- Nd2Ir3RhGe4 (space group P-4m2), at 5 GPa: vdW-DF-cx DOS within ~0.2 eV of E$_{F}$ 0.531 states/eV per atom
- half-Heusler YNiBi, -1% biaxial strain in the (001) plane: PBEsol lowest zone-center optical phonon frequency (negative if imaginary) 151.9 1/cm
- NbO2 (space group C2/m): HSE06 (remark: doubtful) calculated energy band gap 0.48 eV; vs experimental value: NbO2 (I41/a): band gap 0.88 eV
- SrTi$_{2}$HfO$_{6}$ (space group #123), at 2 GPa: PBEsol DOS within ~0.2 eV of E$_{F}$ 0.451 states/eV per atom
- ZnFe$_{3}$S$_{4}$ (space group #215): OFR2 (remark: not the ground state; doubtful) calculated energy band gap 0.00 eV
- Co$_{7}$Au (space group #225), on the lattice of Co7Cu: PBEsol DOS within ~0.2 eV of E$_{F}$ 1.085 states/eV per atom, spin polarization near E$_{F}$ -74.54 %, G$_{VRH}$ 130.8 GPa, Young's modulus E in the Hill approximation 344.3 GPa, elastic constant C$_{44}$ 198.3 GPa, maximum site-projected spin moment 1.595 μB
- Zr$_{2}$Ni$_{3}$ (space group #64): LDA atomic volume 14.4 Å3/atom
- triclinic Pd2TeSeS2 (space group P1), ordered P1 structure with 44% unlike-atom pairs: TM (remark: doubtful: it includes the strain energy of another functional's geometry) ΔE relative to the P21 configuration -9.215 meV/atom
- Pb$_{4}$S$_{3}$Te (space group #12), +1.5% uniaxial strain along [100]: HSE06 lattice parameter along the a axis 14.55 angstrom, b lattice parameter 4.286 angstrom, c 7.427 angstrom, density ρ 7.657 g/cm^3, average nearest-neighbour interatomic distance 3.008 angstrom, shortest Te–neighbor distance in the first coordination shell 3.152 angstrom
- VMnFeGa (space group #216), +1.2% uniaxial strain along [111]: PBEsol orbital magnetic moment μ$_{L}$ of the most magnetic species 0.025 μB, E$_{strain}$ 1.724 meV/atom, σ (uniaxial, tension positive) 4.049 GPa
- La2AsPO8 (space group I-4), -1% uniaxial strain along [100]: HSE06 atomic volume 12.8 Å3/atom
- CeAu2Si2 (space group I4/mmm): PBEsol ΔH$_{f}$ -0.63 eV/atom
- Pb2AlNbO6 (space group Fm-3m), -1.2% uniaxial strain along [110]: DD-RSH-CAM calculated energy band gap 4.43 eV
- In$_{3}$Au$_{2}$P$_{5}$ (space group #123), on the lattice of In3Ga2P5: r2SCAN average nearest-neighbour interatomic distance 2.477 angstrom, Au-site bond length averaged over the 5 nearest neighbours 2.590 angstrom
- Ba$_{3}$FeTa$_{2}$O$_{9}$ (space group #164), -1.5% biaxial strain in the (0001) plane: r2SCAN maximum site-projected spin moment 3.675 μB, E$_{strain}$ 6.213 meV/atom, mean biaxial stress (tension positive) -4.979 GPa
- CaAu$_{3}$Ni$_{2}$ (space group #191): PBEsol+DMFT highest long-lived on-site d-electron moment in the paramagnetic (PM) phase 0.332 μB, largest instantaneous d-electron local moment 0.977 μB, mass enhancement factor 2.118
- In3Al2Ga2P2As5 (space group Cm): r2SCAN+D3(BJ)-ATM ΔH$_{f}$ -0.46 eV/atom
- InAl2As3 (space group Cm), Imm2 order: HLE16 median optical transition energy E$_{med}$ 4.588 eV
- GeBi2Se2Te2 (space group R-3m), at 6 GPa: PET-MAD-S 1.6 (machine-learned potential) atomic volume 25.8 Å3/atom
- BaZrO$_{3}$ (space group #140), +4.5% shear strain between [100] and [001]: optPBE-vdW effective mass of electrons 0.54 m0
- SrAgZn (space group #189): HSE06 atomic volume 25.8 Å3/atom
- pyrite PdSe$_{2}$: BEEF-vdW polycrystalline longitudinal sound velocity 3.650 km s⁻¹, transverse wave speed c$_{T}$ in a polycrystalline solid 1.427 km s⁻¹, Debye temperature derived from elastic moduli 173.9 K
- Mg2ZrTiNi4Bi4 (space group I-4): PBEsol (remark: doubtful: the gap is so narrow that the bands may be inverted) effective mass of electrons 1.02 m0
- In$_{2}$Ga$_{3}$Al$_{3}$As$_{8}$ (space group #156), P3m1 order with 0% unlike pairs: HSE06 calculated energy band gap 1.09 eV